First-principles data

[Boltzmann equation in PET-OMat, on a structure that the potential relaxed and DFT didn't] Bi2 Fe1 Ga1 O6 (R3, no. 146), temperature: 300: mean width of the phonons, as a share of their frequency, at 300 K by the Boltzmann equation in a learned potential = 5.01 %, share of the lattice thermal conductivity that is tunnelling between modes at 300 K by the Boltzmann equation in a learned potential = 16.30 %, share of the heat-carrying phonons' scattering that is by four-phonon collisions at 300 K by the Boltzmann equation in a learned potential = 11.5 %, free path beyond which half of the heat is carried at 300 K by the Boltzmann equation in a learned potential = 48.8 nm
[Boltzmann equation in PET-OMat, on a structure that the potential relaxed and DFT didn't] AgCrO4 (P-1), temperature: 300: mean width of the phonons, as a share of their frequency, at 300 K by the Boltzmann equation in a learned potential = 5.21 %, share of the lattice thermal conductivity that is tunnelling between modes at 300 K by the Boltzmann equation in a learned potential = 15.34 %, share of the heat-carrying phonons' scattering that is by four-phonon collisions at 300 K by the Boltzmann equation in a learned potential = 24.3 %, free path beyond which half of the heat is carried at 300 K by the Boltzmann equation in a learned potential = 11.9 nm
[Boltzmann equation in PET-OMat, on a structure that the potential relaxed and DFT didn't] Sr3ScCrO6 (R-3c), temperature: 300: mean width of the phonons, as a share of their frequency, at 300 K by the Boltzmann equation in a learned potential = 1.81 %, share of the lattice thermal conductivity that is tunnelling between modes at 300 K by the Boltzmann equation in a learned potential = 10.41 %, share of the heat-carrying phonons' scattering that is by four-phonon collisions at 300 K by the Boltzmann equation in a learned potential = 6.9 %, free path beyond which half of the heat is carried at 300 K by the Boltzmann equation in a learned potential = 14.1 nm
[Boltzmann equation in PET-MAD, on a structure that the potential relaxed and DFT didn't] Ga1 Se1 Y2 (Cmcm, no. 63), temperature: 300, grain: 20: mean width of the phonons, as a share of their frequency, at 300 K by the Boltzmann equation in a learned potential = 0.70 %, share of the lattice thermal conductivity that is tunnelling between modes at 300 K by the Boltzmann equation in a learned potential = 2.26 %, share of the heat-carrying phonons' scattering that is by four-phonon collisions at 300 K by the Boltzmann equation in a learned potential = 17.0 %, free path beyond which half of the heat is carried at 300 K by the Boltzmann equation in a learned potential = 22.7 nm
[Boltzmann equation in PET-OMat, on a structure that the potential relaxed and DFT didn't] Cu2 Ni1 O6 Te1 (Ibca, no. 73), temperature: 300: mean width of the phonons, as a share of their frequency, at 300 K by the Boltzmann equation in a learned potential = 6.37 %, share of the lattice thermal conductivity that is tunnelling between modes at 300 K by the Boltzmann equation in a learned potential = 30.16 %, share of the heat-carrying phonons' scattering that is by four-phonon collisions at 300 K by the Boltzmann equation in a learned potential = 16.6 %, free path beyond which half of the heat is carried at 300 K by the Boltzmann equation in a learned potential = 24.6 nm
[Boltzmann equation in PET-OMat, on a structure that the potential relaxed and DFT didn't] C2 Cr1 Li1 O6 (R-3, no. 148), temperature: 300, grain: 20: mean width of the phonons, as a share of their frequency, at 300 K by the Boltzmann equation in a learned potential = 5.09 %, share of the lattice thermal conductivity that is tunnelling between modes at 300 K by the Boltzmann equation in a learned potential = 5.33 %, share of the heat-carrying phonons' scattering that is by four-phonon collisions at 300 K by the Boltzmann equation in a learned potential = 15.6 %, free path beyond which half of the heat is carried at 300 K by the Boltzmann equation in a learned potential = 17.2 nm
[Boltzmann equation in PET-OMat, on a structure that the potential relaxed and DFT didn't] Gd1 Sb1 Te3 (R3m, no. 160), temperature: 300: mean width of the phonons, as a share of their frequency, at 300 K by the Boltzmann equation in a learned potential = 1.65 %, share of the lattice thermal conductivity that is tunnelling between modes at 300 K by the Boltzmann equation in a learned potential = 3.13 %, share of the heat-carrying phonons' scattering that is by four-phonon collisions at 300 K by the Boltzmann equation in a learned potential = 9.8 %, free path beyond which half of the heat is carried at 300 K by the Boltzmann equation in a learned potential = 29.7 nm
[Boltzmann equation in PET-OMat, on a structure that the potential relaxed and DFT didn't] MnAs2O6 (P-31m), temperature: 300: mean width of the phonons, as a share of their frequency, at 300 K by the Boltzmann equation in a learned potential = 1.26 %, share of the lattice thermal conductivity that is tunnelling between modes at 300 K by the Boltzmann equation in a learned potential = 3.75 %, share of the heat-carrying phonons' scattering that is by four-phonon collisions at 300 K by the Boltzmann equation in a learned potential = 6.5 %, free path beyond which half of the heat is carried at 300 K by the Boltzmann equation in a learned potential = 25.3 nm
[Boltzmann equation in PET-OMat, on a structure that the potential relaxed and DFT didn't] Mn7 O24 P6 (P-1, no. 2), temperature: 300: mean width of the phonons, as a share of their frequency, at 300 K by the Boltzmann equation in a learned potential = 5.57 %, share of the lattice thermal conductivity that is tunnelling between modes at 300 K by the Boltzmann equation in a learned potential = 51.76 %, share of the heat-carrying phonons' scattering that is by four-phonon collisions at 300 K by the Boltzmann equation in a learned potential = 12.0 %, free path beyond which half of the heat is carried at 300 K by the Boltzmann equation in a learned potential = 1.5 nm
[Boltzmann equation in PET-MAD, on a structure that the potential relaxed and DFT didn't] Li1 Te2 Y1 (R-3m, no. 166), temperature: 300: mean width of the phonons, as a share of their frequency, at 300 K by the Boltzmann equation in a learned potential = 16.22 %
[Boltzmann equation in PET-OMat, on a structure that the potential relaxed and DFT didn't] Gd3 In1 O6 (Ia-3, no. 206), temperature: 300: mean width of the phonons, as a share of their frequency, at 300 K by the Boltzmann equation in a learned potential = 2.88 %, share of the lattice thermal conductivity that is tunnelling between modes at 300 K by the Boltzmann equation in a learned potential = 11.70 %, share of the heat-carrying phonons' scattering that is by four-phonon collisions at 300 K by the Boltzmann equation in a learned potential = 3.3 %, free path beyond which half of the heat is carried at 300 K by the Boltzmann equation in a learned potential = 73.0 nm
[Boltzmann equation in PET-OMat, on a structure that the potential relaxed and DFT didn't] zircon gadolinium vanadate, temperature: 300: mean width of the phonons, as a share of their frequency, at 300 K by the Boltzmann equation in a learned potential = 2.20 %, share of the lattice thermal conductivity that is tunnelling between modes at 300 K by the Boltzmann equation in a learned potential = 4.85 %, share of the heat-carrying phonons' scattering that is by four-phonon collisions at 300 K by the Boltzmann equation in a learned potential = 6.6 %, free path beyond which half of the heat is carried at 300 K by the Boltzmann equation in a learned potential = 31.5 nm